{"compound": "GaAl3N3P", "space_group": "Cm", "system": "Mg substituting for Al (site 4 of 6), 1 in 18", "method": "PBEsol+D3(BJ)", "density of states within about 0.4 eV of the Fermi level [states/eV per atom]": 0.063}
{"compound": "K₂H₂FeOF₅", "space_group": "C2/c", "system": "Ca(K), 1 in 8", "method": "PBEsol", "net spin moment of the cell [μB]": 19, "largest spin moment on one atom [μB]": 3.920}
{"compound": "Fe3CoSi4", "space_group": "R3", "method": "r2SCAN", "density of states within about 0.4 eV of the Fermi level [states/eV per atom]": 0.423, "spin polarisation near the Fermi level [%]": -49.09, "largest spin moment on one atom [μB]": 1.147}
{"compound": "Pt₂NiSi₄", "space_group": "R3̄m", "method": "PBEsol", "density of states within about 0.2 eV of the Fermi level [states/eV per atom]": 0.344, "shear modulus (Hill average) [GPa]": 44.17, "Young's modulus (Hill average) [GPa]": 122.3, "elastic constant C11 [GPa]": 220.9, "elastic constant C12 [GPa]": 173.0, "elastic constant C13 [GPa]": 112.0}
{"compound": "MoWVReS₈", "space_group": "Cm", "method": "LDA", "remark": "doubtful: it includes the strain energy of another functional's geometry", "formation energy [eV/atom]": -1.03}
{"compound": "Ir₄Co", "space_group": "R3̄m", "method": "r2SCAN", "net magnetic moment [μB/atom]": 0.42}
{"compound": "Sc2Se3", "space_group": "P-3m1", "system": "sheet, 2 layers", "method": "LDA", "theoretical band gap [eV]": 1.33, "expt.": "bulk Sc2Se3 (Fddd): band gap = 2.13 eV"}
{"compound": "Sc₂MnGe₂", "space_group": "P4/mbm", "method": "r²SCAN+rVV10", "remark": "not the ground state", "net magnetic moment [μB/atom]": 0.74}